Boltzmann equation in r2SCAN gives MgZnO2 [P3m1] a fraction of the phonon thermal conductivity carried by interband tunneling at room temperature (r2SCAN BTE) of 0.24 %, a max-to-min anisotropy ratio of the phonon thermal conductivity at room temperature from r²SCAN BTE calculations of 1.42, a smallest principal value of the lattice thermal conductivity tensor at room temperature calculated with the r²SCAN functional of 36.1 W/m-K, a mean relative phonon linewidth at room temperature (BTE, r2SCAN) of 0.86 % and a lattice thermal conductivity (κ_xx + κ_yy + κ_zz)/3 at room temperature (r2SCAN, BTE) of 46.33 W/m-K.
r2SCAN meta-GGA gives Hf₂Zr₂N₃ [C2/m] a net magnetic moment μ of 0.00 μB per atom.
HSE06 hybrid DFT gives HfMoN2 [Pnma] a net magnetic moment μ of 0.00 μB per atom.
DD-r2SCANH with spin-orbit coupling predicts that Hf2TiO6 [P42/mnm] has a theoretical band gap E_g of 4.85 eV.